Calculated properties

We ran HSE06 on r²SCAN geometries on a Ga atom (bonded to 4 O; 3.71 Å from the defect) at interstitial H (charge -1; as H on metal; nearest metals In at 1.7 Å, Ga at 2.7 Å, Zn at 3.0 Å, Zn at 3.3 Å and Ga at 3.5 Å) in amorphous InGaZnO$_4$ with a low mass density of 5.24 g cm⁻³ (remark: such values missed their lab check; a learned potential made the glass; usually not the lowest form at this charge) and found that its C_Q (e²qQ/h) of ⁷¹Ga is -13.3 MHz.